Computed values

According to DFT-HSE06, AlPd$_{2}$La in R$\bar{3}$m, rhombohedral has a computed band gap E$_{g}$ of 0.00 eV.

At the PET-OMat-S (machine-learned potential) level, B5As2Sb3 in Imm2 shows a compression modulus of 106 GPa.

At the SCAN level, Y$_{4}$PSb$_{3}$ in Cmmm, orthorhombic (lattice fixed to that of Sc$_{4}$PSb$_{3}$) shows an electronic density of states near the Fermi level (within about 0.2 eV) of 0.128 states/eV per atom.

According to mBEEF, Pt$_{2}$CdZnMg$_{2}$O$_{8}$ in Imm2, orthorhombic has a formation energy per atom of -1.60 eV/atom.

At the PET-MAD-S 1.6 (machine-learned potential) level, SrLiAs in P4/nmm, tetragonal shows a C44 of 28.67 GPa, a Hill-averaged Poisson ratio of 0.225, a longitudinal sound speed in the polycrystalline material of 4.413 km s⁻¹, a transverse elastic wave velocity in the polycrystal of 2.630 km s⁻¹ and an elastic Debye temperature θ$_{D}$ of 302.8 K.

At the DFT-r2SCAN level, Rh$_{3}$AsP in I2$_{1}$2$_{1}$2$_{1}$, orthorhombic shows a formation energy per atom of -0.62 eV/atom.

According to DFT-r2SCAN, GaMg$_{5}$ in R32, rhombohedral has a volume per atom of 21.1 Å³ per atom.

At the DFT-HSE06 level, PtSr$_{3}$O$_{4}$ in I4/mmm, tetragonal (remark: without LO-TO splitting) shows a highest-frequency Γ mode without LO–TO splitting of 695 1/cm.